[transition-state theory on r2SCAN+rVV10] a single Pd adatom at an A step (with a square microfacet) of Zn(0001) (remark: this method missed its lab check on barriers; a lower route may have been missed; the adatom is metastable, as it's lower once it enters or rearranges the surface; the prefactor is assumed, and may be tenfold off): Γ_edge per path for hops along the step foot at 25 °C = 6.4e+08 s⁻¹, Γ_edge per path for hops along the step foot at 100 °C = 5e+09 s⁻¹, Γ_edge per path for hops along the step foot at 250 °C = 5.8e+10 s⁻¹, Γ_edge per path for hops along the step foot at 400 °C = 2.4e+11 s⁻¹